Computed values

When Si on Al's site next to a vacancy of O in theta-Al2O3 (C2/m) (charge 0, spin 1/2, on the Al site with 4 O at a mean 1.77 Å and the O site with 3 Al at a mean 1.79 Å, about C1 symmetry, nucleus: Si with 3 O at 1.70 to 1.75 Å and 1 Al at 2.45 Å, part of the defect, 3.27 Å from the atom with the most spin) is calculated with DFT-HSE06 (remark: the isotropic part lacks core polarization), the eigenvalue of A(²⁹Si) closest to zero is -366 MHz, the median-magnitude eigenvalue of A(²⁹Si) is -381 MHz and the ²⁹Si A-tensor eigenvalue of greatest magnitude is -441 MHz. We ran r²SCAN ΔSCF on r²SCAN+rVV10 geometries on a C atom (bonded to H and 2 C, and to Ge of the surface) of intact adsorbed MgCp2 on bare Ge(100), with buckled dimers (p(2×2)) (coverage 0.78 per nm²) (remark: its lab check passed, but had no case like this; partly dissociated, with a bond stretched by over 18%) and found that its C 1s core ionization energy (relative to the vacuum level of the surface with no adsorbate, calibrated using one experimental peak) is 289.28 eV. When randomly placed interstitial N atoms in IrAl (Pm-3m) (6.1 per 100 lattice sites, begun on the site that a learned potential chose) is calculated with DFT-PBEsol (remark: the interstitials may not be on their most stable site; many interstitials left their starting site), the closest N···N contact is 2.50 angstrom, the smallest separation between any nitrogen atom and its nearest aluminum neighbour is 1.82 angstrom, the smallest separation between any nitrogen atom and its nearest iridium neighbour is 1.97 angstrom, the closest Al···Al contact is 2.74 angstrom, the smallest separation between any aluminum atom and its nearest iridium neighbour is 2.38 angstrom and the closest Ir···Ir contact is 2.72 angstrom. We ran harmonic transition-state theory on r²SCAN+rVV10//rev-vdW-DF2 on the reaction Al(CH3)3* → Al(CH3)2* + CH3* on Al-terminated RuAl(100) precovered with 2.5 (EtCp) per nm² (surface cell area 1.61 nm²) (remark: the same calculation in rev-vdW-DF2 missed its lab check on clean surfaces' barriers; the barrier may be far too high, as the path may not begin at the reactant's lowest pose; the saddle has no imaginary mode on a rigid slab; the layer rearranges into a higher form than its reference, and a lower one may exist; the search may have missed a lower arrangement of the layer) and found that its log10 of the rate constant of the forward reaction in s⁻¹ at 200 °C is 1.4, its log10 of the rate constant of the forward reaction in s⁻¹ at 300 °C is 2.9 and its log10 of the rate constant of the forward reaction in s⁻¹ at 400 °C is 4.0. When Sn on P's site in Ga3AlP4 (P-43m) (an ordered alloy) is calculated with DFT-HSE06 (remark: not checked against measurements), the ZPL energy for electron capture by the 0 charge state is 1.55 eV, the Franck–Condon relaxation energy on electron trapping by the 0 charge state is 0.32 eV, the avg. phonon energy (e⁻ capture at q = 0) is 36 meV, the lower-bound estimate of the Huang–Rhys parameter S for electron trapping in charge state 0 is 8.9, the configuration-coordinate crossing-point barrier for electron capture by the 0 charge state is 1.17 eV and the PL band maximum ħω_max for radiative capture of a CBM electron in charge state 0 is 1.23 eV. When a Zn atom (bonded to 4 O at 1.89 to 2.11 Å) in In-Ga-Zn oxide (amorphous, 1:2:1 metal atomic ratio) (sample 7, generated by quenching, no defect introduced) is calculated with r²SCAN with semicore states (remark: such values missed their lab check; a learned potential made the glass; the sign means little, as η is near 1), the ⁶⁷Zn NQCC (C_Q) is 24.3 MHz. When the reaction Si-C + CH3OH → Si-OCH3 + H-C of one molecule with one Si-C bond in non-crystalline silicon oxycarbide containing 9 atom % C but no H (simulation cell Si42C10O64) (at one bond of length 1.94 Å chosen for a low saddle-point energy, nearest neighbours 3 O and 1 C for the attacked Si and 4 Si for the leaving C (at 106°, 110° and 114° relative to the bond)) is calculated with r²SCAN+rVV10 (remark: the glass is a bond-switching model), the theoretical Eg (Γ point, unreacted cell without the molecule) is 5.45 eV, the theoretical Γ-point electronic gap of the cell in the initial state (molecule in place, not yet reacted) is 5.56 eV, the theoretical zone-center band gap of the transition-state supercell is 4.19 eV and the theoretical Γ-point band gap of the product supercell is 5.57 eV. We ran HSE06 on r²SCAN geometries on an O atom (bonded to 1 In and 2 Ga; 3.91 Å from the defect) at an O vacancy (charge 0; the missing O was bonded to 1 In and 2 Ga; nearest metals Ga at 1.5 Å, In at 1.8 Å, Ga at 2.3 Å, Ga at 3.2 Å and Ga at 3.4 Å) in amorphous In-Ga oxide (In:Ga = 1:5) (remark: such values missed their lab check; a learned potential made the glass) and found that its ¹⁷O NMR quadrupolar coupling parameter C_Q is 6.04 MHz.